First-principles data

Ruddlesden-Popper Eu2TiO4 by r2SCAN+U, with Eu²⁺ and U = 5 eV -> lowest empty 4f level in r2SCAN+U 12.7 eV, energy position of the topmost occupied 4f state from r²SCAN+U 2.1 eV
EuCuP [P63/mmc] by r2SCAN+U, with Eu²⁺ and U = 5 eV -> lowest empty 4f level in r2SCAN+U 8.8 eV, energy position of the topmost occupied 4f state from r²SCAN+U -1.3 eV
EuSiO3 (europium(II) metasilicate) [P2_12_12_1] by r2SCAN+U, with Eu²⁺ and U = 5 eV -> lowest empty 4f level in r2SCAN+U 13.3 eV, energy position of the topmost occupied 4f state from r²SCAN+U 2.6 eV
CaEu4Cl4F6 [I4/mmm] by r2SCAN+U, with Eu²⁺ and U = 5 eV -> lowest empty 4f level in r2SCAN+U 13.5 eV, energy position of the topmost occupied 4f state from r²SCAN+U 2.8 eV
EuIrZn2 [Cmcm] by r2SCAN+U, with Eu²⁺ and U = 5 eV -> lowest empty 4f level in r2SCAN+U 8.7 eV, energy position of the topmost occupied 4f state from r²SCAN+U -1.3 eV
EuGa2H8 [P-1] by r2SCAN+U, with Eu²⁺ and U = 5 eV -> lowest empty 4f level in r2SCAN+U 11.4 eV, energy position of the topmost occupied 4f state from r²SCAN+U 0.9 eV
Eu3HF5 [Amm2] by r2SCAN+U, with Eu²⁺ and U = 5 eV -> lowest empty 4f level in r2SCAN+U 12.7 eV, energy position of the topmost occupied 4f state from r²SCAN+U 2.3 eV
EuPo (europium polonide) [Fm-3m] by r2SCAN+U, with Eu²⁺ and U = 5 eV -> lowest empty 4f level in r2SCAN+U 9.0 eV, energy position of the topmost occupied 4f state from r²SCAN+U -1.3 eV
LiEuBrCl2 [Pnma] by r2SCAN+U, with Eu²⁺ and U = 5 eV -> lowest empty 4f level in r2SCAN+U 11.7 eV, energy position of the topmost occupied 4f state from r²SCAN+U 1.3 eV